Computed values

[transition-state theory on rev-vdW-DF2//r²SCAN+rVV10] amorphous SiO2 with 4.1 OH/nm², reaction O-[C5H13O2Si]* + MoCl5 → O-MoCl4* + [C5H13O2Si]Cl at a full inhibitor layer of trimethoxy(propyl)silane (bound by Si(nPr)(OMe)3 + H* → SiC5H13O2* + CH4O; 2.8 per nm²), less one molecule per cell,, supercell area 1.45 nm², p_gas = 10 Pa (remark: not checked against measurements; one patch of a glass that a learned potential made; the slab has a lower form; with estimated vibrations): log10 of the rate constant of the reaction from the adsorbed state in s⁻¹ (400 °C) = -4.8
[transition-state theory on HSE06-D3(BJ)//r²SCAN+rVV10] amorphous HfO2 with 6.7 OH/nm², reaction O-H* + HfCl4 → O-HfCl3* + HCl at a full inhibitor layer of hexanethiol (bound by HexSH + OH* → C6H13S* + H2O; 4.2 per nm²), supercell area 1.19 nm², p_gas = 10 Pa (remark: not checked against measurements; from a constrained structure, not a true saddle; one patch of a glass that a learned potential made; the true top may be higher; with estimated vibrations): log10 of the rate constant of the reaction from the adsorbed state in s⁻¹ (250 °C) = 1.6
[transition-state theory on rev-vdW-DF2//r²SCAN+rVV10] amorphous Al2O3 with 7.2 OH/nm², reaction Mo(CO)6 → Mo(CO)5* + CO at a full inhibitor layer of methanesulfonic acid (bound by MeSO3H + OH* → CH3SO3* + H2O; 3.6 per nm²), less one molecule per cell,, supercell area 1.11 nm², p_gas = 10 Pa (remark: not checked against measurements; from a constrained structure, not a true saddle; one patch of a glass that a learned potential made; the slab has a lower form; with estimated vibrations): log10 of the rate constant of the reaction from the adsorbed state in s⁻¹ (250 °C) = -5.5
[transition-state theory on rev-vdW-DF2//r²SCAN+rVV10] bare Ru(0001) surface, reaction Hf(MeCp)2Me(OMe) → Hf(MeCp)2(OMe)* + Me* (Hf(MeCp)2Me(OMe) = methoxo(methyl)bis(methylcyclopentadienyl)hafnium) at a full inhibitor layer of acetylacetone (enol) (bound by Hacac → C5H7O2* + ½ H2; 2.5 per nm²), supercell area 1.57 nm², p_gas = 10 Pa (remark: not checked against measurements; from a constrained structure, not a true saddle; with estimated vibrations): log10 of the rate constant of the reaction from the adsorbed state in s⁻¹ (250 °C) = 0.8
[transition-state theory on rev-vdW-DF2//r²SCAN+rVV10] bare Cu(111) surface, reaction PhSH → SH* + C6H5* (PhSH = benzenethiol), supercell area 0.88 nm², p_gas = 10 Pa (remark: this method missed its lab check on sticking probabilities; with estimated vibrations): log10 of the rate constant of the reaction from the adsorbed state in s⁻¹ (250 °C) = 3.2
[transition-state theory on rev-vdW-DF2//r²SCAN+rVV10] bare W(110) surface, reaction [C5H14NSi]* + Ta(NtBu)(NMe2)3 → NMe2* + [C5H14NSi]Ta(NtBu)(NMe2)2* (Ta(NtBu)(NMe2)3 = (tert-butylimido)tris(dimethylamido)tantalum) at a full inhibitor layer of (dimethylamino)trimethylsilane (bound by SiMe3(NMe2) → SiC5H14N* + ½ H2; 2.0 per nm²), supercell area 1.48 nm², p_gas = 10 Pa (remark: not checked against measurements; from a constrained structure, not a true saddle; with estimated vibrations): log10 of the rate constant of the reaction from the adsorbed state in s⁻¹ (250 °C) = -16.8
[transition-state theory on HSE06-D3(BJ)//r²SCAN+rVV10] a-Si3N4 slab terminated by NH2 (4.3 nm⁻²) and NH (4.3 nm⁻²), reaction Ru(dmbd)(CO)3 → RuC9H10O3(NH2)* (in which the surface's Si-N bond parts, with what it took from the surface in brackets; Ru(dmbd)(CO)3 = tricarbonyl(2,3-dimethylbutadiene)ruthenium), supercell area 1.16 nm², p_gas = 10 Pa (remark: r2SCAN+rVV10 missed its lab check on sticking probabilities; its edge-sharing tetrahedra may be unusually reactive; one patch of a glass that a learned potential made; the slab has a lower form; with estimated vibrations): log10 of the rate constant of the reaction from the adsorbed state in s⁻¹ (250 °C) = -6.5
[transition-state theory on optB88-vdW//r²SCAN+rVV10] bare TiN(100) surface, reaction acetone → C3H5O* + H* (by C-H scission, with the H going to the surface's N), supercell area 1.16 nm², p_gas = 10 Pa (remark: r2SCAN+rVV10 missed its lab check on sticking probabilities; its electronic state is in doubt; with estimated vibrations): log10 of the rate constant of the reaction from the adsorbed state in s⁻¹ (250 °C) = 4.8